Simulation summary

Mo3W (Cmmm) by r2SCAN (remark: doubtful: it includes the strain energy of another functional's geometry) → formation energy 0.01 eV per atom
Bi5SbTe5Se (P3m1) by SevenNet-l3i5 (machine-learned potential) (remark: doubtful: it includes the strain energy of another functional's geometry) → formation energy -0.19 eV per atom
Sn3HfC4 (P-43m) by PET-OMat-S (machine-learned potential) → formation energy 0.54 eV per atom
KNa3Se2 (C2/m) by SevenNet-0 (machine-learned potential) → formation energy -1.02 eV per atom
Rb2PbSnCl6 (P4/m) by PBEsol → formation energy -1.48 eV per atom
Zn2CdMgS4 (R3m) by PBEsol → formation energy -0.89 eV per atom
HfPt2Se5Te (Cm) by optB88-vdW → formation energy -0.64 eV per atom
TiSSe (P-3m1) by PET-MAD-S 1.6 (machine-learned potential) (remark: doubtful: it includes the strain energy of another functional's geometry) → formation energy -1.25 eV per atom
MgZn3O4 (Amm2) by PBEsol → formation energy -1.77 eV per atom
SnTaS2Se2 (P3m1) by LDA (remark: doubtful: it includes the strain energy of another functional's geometry) → formation energy -0.66 eV per atom
Al3NbTi2 (P-3m1) by PET-MAD-S 1.6 (machine-learned potential) → formation energy -0.34 eV per atom
SnCu2Ag (Ama2) by PBE → formation energy 0.05 eV per atom
CoZnTe2 (R3m) by PBE (remark: doubtful: it includes the strain energy of another functional's geometry) → formation energy -0.07 eV per atom
GaYO3 (I4/mcm) by LDA → formation energy -2.98 eV per atom
Ti7CN6 (R-3m) by LDA (remark: doubtful: it includes the strain energy of another functional's geometry) → formation energy -2.08 eV per atom
TaAsBr (R3m), two-dimensional crystal, 1 monolayer by PBE+D3(BJ) → formation energy -0.26 eV per atom